NaAlS₂ (sodium aluminum sulfide) in No. 160 by DFT-PBEsol (remark: doubtful) => hole mass (harmonic mean over directions) 0.768 m_e
LiCuGa2Se4 in I-42m by DFT (r2SCAN) => hole mass (harmonic mean over directions) 0.465 m_e
Al2SeS in P2/m by DFT (LDA) => hole mass (harmonic mean over directions) 0.437 m_e, highest zone-centre vibration of the computed cell 482.5 cm⁻¹
BeZn₂CdS₄ (beryllium zinc cadmium sulfide) in No. 111 by DFT (r2SCAN) => hole mass (harmonic mean over directions) 0.461 m_e, highest zone-centre vibration of the computed cell 470.4 cm⁻¹, energy of mixing from BeCd3S4 and BeZn3S4 in the P-43m structure 19.44 meV/atom
ordered Ga₀.₅Al₀.₅BN₂ in No. 38 by OFR2 => hole mass (harmonic mean over directions) 0.607 m_e
Y₅LiS₈ (yttrium lithium sulfide) in No. 82 by DFT-PBEsol => hole mass (harmonic mean over directions) 0.592 m_e, shear modulus (Hill average) 44.65 GPa, Young's modulus (Hill average) 112.8 GPa, elastic constant C11 152.1 GPa, elastic constant C12 37.22 GPa, elastic constant C13 44.55 GPa
CsInBr2 in R-3m by DFT (r2SCAN) (remark: doubtful) => hole mass (harmonic mean over directions) 1.663 m_e
K2CdGeSe4 in I-4 by DFT-PBEsol => hole mass (harmonic mean over directions) 0.612 m_e
ordered Cs₀.₅K₀.₅NbO₃ in No. 160 by hybrid DFT (HSE06) (remark: doubtful) => hole mass (harmonic mean over directions) 2.087 m_e
Al₂TeSe₄ in No. 87 by DFT-PBEsol => hole mass (harmonic mean over directions) 0.869 m_e, shear modulus (Hill average) 22.02 GPa, Young's modulus (Hill average) 50.57 GPa, elastic constant C11 51.57 GPa, elastic constant C12 -4.35 GPa
Mg2Cd3HgTe6 in P3m1 by DFT (r2SCAN) => hole mass (harmonic mean over directions) 0.228 m_e
LiCaP in P63/mmc by DFT (LDA) => hole mass (harmonic mean over directions) 0.244 m_e
LuAuTe₂ (lutetium gold telluride) in No. 166 by LAK => hole mass (harmonic mean over directions) 0.311 m_e
Cd₃Al₂Se₆ (cadmium aluminum selenide) in No. 146 by r²SCAN+D4 => hole mass (harmonic mean over directions) 0.756 m_e
MgGeN2 in Cm by DFT-PBEsol (remark: doubtful) => hole mass (harmonic mean over directions) 1.359 m_e
CuGaTeS in Cc by DFT-PBEsol => hole mass (harmonic mean over directions) 0.221 m_e, shear modulus (Hill average) 31.52 GPa, Young's modulus (Hill average) 82.11 GPa, highest zone-centre vibration of the computed cell 322.1 cm⁻¹, energy of mixing from CuGaS2 and CuGaTe2 in the I-42d structure 32.38 meV/atom, Poisson's ratio (Hill average) 0.303
Zn2P2Se5S in P1 by rVV10 (remark: doubtful) => hole mass (harmonic mean over directions) 0.661 m_e
Sr2AuN in R-3m by DFT-PBEsol (remark: doubtful: two programs disagree under PBEsol) => hole mass (harmonic mean over directions) 2.031 m_e
NaCdTeI in No. 160 by DFT (r2SCAN) (remark: doubtful) => hole mass (harmonic mean over directions) 0.444 m_e
ordered In₀.₅GaAl₀.₅O₃ in No. 1 by DFT-PBEsol (remark: doubtful) => hole mass (harmonic mean over directions) 2.406 m_e
MgZn3S2Te2 in Amm2 by PBEsol+D3(BJ) => hole mass (harmonic mean over directions) 0.323 m_e, shear modulus (Hill average) 20.10 GPa, Young's modulus (Hill average) 54.37 GPa, Poisson's ratio (Hill average) 0.352, longitudinal speed of sound in a polycrystal 4.294 km/s
HgRh₂O₄ (mercury rhodium oxide) in No. 227 by r²SCAN+D3(BJ)-ATM => hole mass (harmonic mean over directions) 1.288 m_e
AgScS₂ (silver scandium sulfide) in No. 156 by DFT (r2SCAN) => hole mass (harmonic mean over directions) 0.481 m_e, shear modulus (Hill average) 20.41 GPa, Young's modulus (Hill average) 56.11 GPa, elastic constant C11 114.4 GPa, elastic constant C12 47.96 GPa
Ba-Sr-Pb compound BaSrPb in No. 216 by TASK => hole mass (harmonic mean over directions) 0.736 m_e
CuScTe₂ (copper scandium telluride) in No. 160 by DFT (LDA) (remark: doubtful: the gap is so narrow that the bands may be inverted) => hole mass (harmonic mean over directions) 0.590 m_e
SnTl₂Se₂O₈ in No. 166 by DFT-PBEsol (remark: doubtful: two programs disagree under PBEsol) => hole mass (harmonic mean over directions) 2.371 m_e
MgIn₂Te₄ (magnesium indium telluride) in No. 111 by DFT (LDA) => hole mass (harmonic mean over directions) 0.286 m_e
ordered Mg₀.₂₅Zn₀.₇₅S₀.₂₅Te₀.₇₅ in No. 160 by DFT (LDA) => hole mass (harmonic mean over directions) 0.229 m_e
BiPSe2I2 in Pm by r²SCAN+D3(BJ) => hole mass (harmonic mean over directions) 0.836 m_e
GaSeF in No. 11 by r²SCAN+D3(BJ) (remark: doubtful) => hole mass (harmonic mean over directions) 2.151 m_e
KAuCl₂ (potassium gold chloride) in No. 194 by HISS+SOC (remark: doubtful) => hole mass (harmonic mean over directions) 3.996 m_e
Mg2CdZnSeS3 in Pm by r²SCAN+D3(BJ)-ATM => hole mass (harmonic mean over directions) 0.538 m_e